r²SCAN gives Bi3O3(OH)Cl2 (P1) a cell volume per atom of 19.3 Å^3/atom.